Simulation summary

Within r²SCAN+rVV10, the reaction Ru(EtCp)2 → C14H17Ru* + H* (by C-H scission; Ru(EtCp)2 = bis(ethylcyclopentadienyl)ruthenium) at a full inhibitor layer of N,N-dimethylaniline (bound by PhNMe2 → C8H10N* + ½ H2; 1.9 per nm²) on clean Ru(0001) surface (A = 1.57 nm² per cell) is found to have a r‡(C–H) for the reacting atoms of 1.66 Å, a r‡(H–Ru) for the reacting atoms of 1.69 Å and a r‡(C–Ru) for the reacting atoms of 2.34 Å.
The reaction Hf(NMe2)4 → C8H23HfN4* + H* (by C-H scission; Hf(NMe2)4 = tetrakis(dimethylamido)hafnium) at a full inhibitor layer of pyridine (bound by pyridine → C5H4N* + ½ H2; 4.7 per nm²) on clean Cu(111) surface (A = 1.48 nm² per cell) was studied in r²SCAN+rVV10 (remark: the inhibitors move aside, over an unknown barrier), where its r‡(C–H) for the reacting atoms equals 1.92 Å, its r‡(H–Cu) for the reacting atoms equals 1.73 Å and its r‡(C–Cu) for the reacting atoms equals 3.40 Å.
Within r²SCAN+rVV10, the reaction Mo(PhEt)2 → C16H19Mo* + H* (by C-H scission, on the surface's metal atoms; Mo(PhEt)2 = bis(ethylbenzene)molybdenum) at a full inhibitor layer of trimethoxy(propyl)silane (bound by Si(nPr)(OMe)3 → SiC5H13O2* + CH3O*; 1.7 per nm²) on clean (100)-oriented TiN surface (A = 1.78 nm² per cell) (remark: an unconfirmed saddle) is found to have a r‡(C–H) for the reacting atoms of 1.73 Å, a r‡(H–Ti) for the reacting atoms of 2.38 Å and a r‡(C–Ti) for the reacting atoms of 2.31 Å.
The reaction Hf(NMe2)4 → C8H23HfN4* + H* (by C-H scission; Hf(NMe2)4 = tetrakis(dimethylamido)hafnium) at a full inhibitor layer of N,N-dimethylaniline (bound by PhNMe2 → C8H10N* + ½ H2; 2.0 per nm²), less one molecule per cell, on clean W(110) surface (A = 1.48 nm² per cell) was studied in r²SCAN+rVV10, where its r‡(C–H) for the reacting atoms equals 1.44 Å, its r‡(H–W) for the reacting atoms equals 1.79 Å and its r‡(C–W) for the reacting atoms equals 2.48 Å.
The reaction Hf(NMe2)4 → C8H23HfN4* + H* (by C-H scission; Hf(NMe2)4 = tetrakis(dimethylamido)hafnium) at a full inhibitor layer of trimethoxy(propyl)silane (bound by Si(nPr)(OMe)3 → SiC5H13O2* + CH2O* + ½ H2; 2.0 per nm²) on bare Mo(110) (1.54 nm² cell) was studied in r²SCAN+rVV10 (remark: the inhibitors move aside, over an unknown barrier), where its r‡(C–H) for the reacting atoms equals 1.60 Å, its r‡(H–Mo) for the reacting atoms equals 1.84 Å and its r‡(C–Mo) for the reacting atoms equals 2.31 Å.
The reaction Ru(tmm)(CO)3 → C7H5O3Ru* + H* (by C-H scission; Ru(tmm)(CO)3 = tricarbonyl(trimethylenemethane)ruthenium) at a full inhibitor layer of acetylacetone (enol) (bound by Hacac → C5H7O2* + ½ H2; 2.4 per nm²) on clean Pt(111) surface (A = 1.67 nm² per cell) was studied in r²SCAN+rVV10, where its r‡(C–H) for the reacting atoms equals 1.55 Å, its r‡(H–Pt) for the reacting atoms equals 1.66 Å and its r‡(C–Pt) for the reacting atoms equals 2.09 Å.
The reaction Ru(tmm)(CO)3 → C7H5O3Ru* + H* (by C-H scission; Ru(tmm)(CO)3 = tricarbonyl(trimethylenemethane)ruthenium) at a full inhibitor layer of 3-hexyne (bound by hexyne → C6H9* + ½ H2; 3.4 per nm²), less one molecule per cell, on clean Co(0001) surface (A = 1.47 nm² per cell) was studied in r²SCAN+rVV10 (remark: an unconfirmed saddle; the reference layer relaxed to a lower form), where its r‡(C–H) for the reacting atoms equals 1.75 Å, its r‡(H–Co) for the reacting atoms equals 1.50 Å and its r‡(C–Co) for the reacting atoms equals 1.92 Å.